Simulation summary

Ge5HfN8 [Pm]; DFT (PBEsol) (remark: doubtful); E_f: -0.32 eV per atom